Computed values

Compound, Case, Functional, Result
neutral complex [AuCl₂(OH)(H₂O)] in water, singlet square-planar complex, B3LYP-D4/C-PCM with 12 explicit outer waters, av. Au–Cl bond distance 2.327 Å; average Au–O(hydroxide) bond length 1.975 Å; average Au–OH₂ bond length 2.042 Å; number of solute–outer water hydrogen bonds with the solute as donor 2; count of accepted hydrogen bonds from outer-sphere water 3
[AuCl₂]⁻ anion in water, "linearly coordinated, singlet spin state", B3LYP-D4/C-PCM with 12 explicit outer waters, av. Au–Cl bond distance 2.325 Å; number of solute–outer water hydrogen bonds with the solute as donor 0.00; count of accepted hydrogen bonds from outer-sphere water 5